Task: estimate the DFT (r2SCAN) result for ZrTi2Zn3 (P4/mmm).
Answer: magnetic moment per atom 0.00 μB per atom

Q: What does DFT (r2SCAN) give for tetragonal AlPd₉V₂ (P4/mmm)?
A: The magnetic moment per atom is 0.00 μB per atom.

Task: estimate the r2SCAN+rVV10 result for monoclinic Ni₂TaSe₃ (P2₁/m).
Answer: magnetic moment per atom 0.00 μB per atom

Task: estimate the DFT (r2SCAN) result for tetragonal Cr₂SrAs₂ (I4/mmm).
Answer: magnetic moment per atom 0.00 μB per atom